Simulation summary

[r²SCAN] wurtzite ZnO, V_{O}–In_{Zn} complex, charge +1, atom: Zn with 3 O at 1.94 to 1.96 Å, 2.0 Å from the defect (remark: the vacancy's electrons may be shared out unevenly): QTAIM atomic charge of Zn in the ground state = 1.08 e, change in Zn Bader charge relative to the perfect crystal = -0.19 e
[r2SCAN on r2SCAN+rVV10 geometries] bare a-InGaZnO4, surface Zn atom (bonded to 4 O; 1.7 Å below the adsorbate-free surface's top heavy atom) beside reacted ZnEt2 (split into C2H5Zn (on O) and C2H5 (on In)), surface coverage 0.86 nm⁻² (remark: one small patch, and a learned potential made the glass; other products may be lower): atoms-in-molecules (AIM) charge on Zn in the ground state = 1.29 e, Bader charge of Zn with the core hole (hole charge included) = 1.87 e